Simulation summary

When the (1 1 0) surface of zinc-blende AlP in F$\bar{4}$3m, no. 216 (film 5.8 angstroms in thickness) is calculated with PBE, the E$_{vac}$ − E$_{VBM}$ is 5.45 eV.